- NaIrTe4 (P21/c): r²SCAN crystal density 7.43 g/cm3, cohesive energy E_c 3.27 eV per atom
- ZnB2O4 (R-3, no. 148): r²SCAN crystal density 4.25 g/cm3, energy relative to competing phases 85 meV atom⁻¹, cohesive energy E_c 5.87 eV per atom [experimental value: ZnB2O4 (phase not stated): density = 4.2 g/cm³ (single crystal)]
- Ge (I-43d, no. 220): PBE crystal density 5.88 g/cm3, energy relative to competing phases 231 meV atom⁻¹, cohesive energy E_c 3.50 eV per atom, electronic density of states at the Fermi level N(E_F) 0.36 per eV per atom [experimental value: Ge (Fd-3m): density = 5.33 g/cm³ (300 K, intrinsic), cohesive energy = 4.07 eV per atom (heat of sublimation)]
- monoclinic CrCl3: r²SCAN+rVV10 crystal density 2.96 g/cm3, energy relative to competing phases -301 meV atom⁻¹, cohesive energy E_c 3.51 eV per atom [experimental value: CrCl3 (hexagonal): density = 2.87 g/cm³ (298 K); CrCl3 (phase not stated): cohesive energy = 3.19 eV per atom (heats of formation)]
- TiTa2C2 (R-3m, no. 166): r²SCAN crystal density 11.65 g/cm3, energy relative to competing phases -24 meV atom⁻¹, cohesive energy E_c 8.02 eV per atom, electronic density of states at the Fermi level N(E_F) 0.19 per eV per atom
- KAu3Tl2As2 (R-3m, no. 166): r²SCAN+rVV10 crystal density 9.61 g/cm3, cohesive energy E_c 3.11 eV per atom
- Ca2Fe3O8 (C2): r²SCAN+U crystal density 4.03 g/cm3, energy relative to competing phases 60 meV atom⁻¹
- alpha-NaNH2: r²SCAN crystal density 1.44 g/cm3, energy relative to competing phases -84 meV atom⁻¹, cohesive energy E_c 3.05 eV per atom [experimental value: density = 1.39 g/cm³ (298 K)]
- ZrCl (R-3m, no. 166): PBE crystal density 4.10 g/cm3, energy relative to competing phases -43 meV atom⁻¹, cohesive energy E_c 5.14 eV per atom, electronic density of states at the Fermi level N(E_F) 0.26 per eV per atom
- LiMnPO4·6H2O (R3, no. 146): r²SCAN+U+rVV10 crystal density 2.16 g/cm3, energy relative to competing phases 25 meV atom⁻¹
- MnCoSi (P-3m1, no. 164): r²SCAN+rVV10 crystal density 7.27 g/cm3, energy relative to competing phases 77 meV atom⁻¹, cohesive energy E_c 4.82 eV per atom, electronic density of states at the Fermi level N(E_F) 0.27 per eV per atom
- KCdP (P63/mmc, no. 194): r²SCAN crystal density 3.64 g/cm3, energy relative to competing phases -91 meV atom⁻¹, cohesive energy E_c 2.25 eV per atom
- Fe5CoGa2 (Amm2): r²SCAN crystal density 8.19 g/cm3, energy relative to competing phases 58 meV atom⁻¹, cohesive energy E_c 4.32 eV per atom, electronic density of states at the Fermi level N(E_F) 0.59 per eV per atom
- Li2Mn3V2Cl12 (P312): PBE crystal density 2.96 g/cm3, cohesive energy E_c 3.49 eV per atom
- Eu3Ta2O3N4 (I4/mmm, no. 139): PBE crystal density 9.12 g/cm3, energy relative to competing phases 60 meV atom⁻¹, cohesive energy E_c 6.25 eV per atom, electronic density of states at the Fermi level N(E_F) 1.08 per eV per atom
- CeIr2 (Fd-3m, no. 227): PBE crystal density 15.73 g/cm3, energy relative to competing phases -103 meV atom⁻¹, cohesive energy E_c 7.12 eV per atom, electronic density of states at the Fermi level N(E_F) 1.82 per eV per atom
- Y3FeO6 (Cmc21): PBE crystal density 5.14 g/cm3, energy relative to competing phases 15 meV atom⁻¹, cohesive energy E_c 6.62 eV per atom
- inverse spinel NiFe2O4 (P4122, no. 91): r²SCAN+U crystal density 5.34 g/cm3, energy relative to competing phases -32 meV atom⁻¹ [experimental value: NiFe2O4 (inverse spinel, Fd-3m): density = 5.26 g/cm³]
- Zr6FeIn2 (P-62m, no. 189): PBEsol crystal density 7.40 g/cm3, electronic density of states at the Fermi level N(E_F) 1.34 per eV per atom
- K3SbS3 (R3c, no. 161): r²SCAN crystal density 2.64 g/cm3, energy relative to competing phases 21 meV atom⁻¹, cohesive energy E_c 3.14 eV per atom
- FeBrF (Cm, no. 8): r²SCAN+rVV10 crystal density 4.50 g/cm3, energy relative to competing phases 162 meV atom⁻¹, cohesive energy E_c 3.81 eV per atom
- (NH4)2B4O7·H2O (Fdd2, no. 43): r²SCAN+rVV10 crystal density 1.89 g/cm3, energy relative to competing phases 19 meV atom⁻¹, cohesive energy E_c 4.87 eV per atom
- BeCN2 (P42/mmc, no. 131): r²SCAN crystal density 1.44 g/cm3, cohesive energy E_c 5.78 eV per atom
- 3R-Nb2CS2: r²SCAN+rVV10 crystal density 5.47 g/cm3, cohesive energy E_c 6.50 eV per atom, electronic density of states at the Fermi level N(E_F) 0.157 per eV per atom